First-principles data

* orthorhombic hafnium niobium oxide HfNbO₄(100) (space group Pmmn), thickness t = 3.6 Å: r2SCAN+SOC N(E) within ~0.2 eV of E_F 0.189 states/eV per atom
* orthorhombic intermetallic TaNi₃(100) (space group Pmmn), thickness t = 4.2 Å: PBEsol E_surf 2.52 J m-2
* Ta4MoWC2N4 (space group Cm): PBE N(E) within ~0.4 eV of E_F 0.121 states/eV per atom, energy of mixing ΔE_mix (reference states: Ta₂WCN₂ and Ta₂MoCN₂, both in space group Amm2) 0.249 meV atom⁻¹
* Mo2Ga5 (space group P4/mbm): PBE N(E) within ~0.4 eV of E_F 0.491 states/eV per atom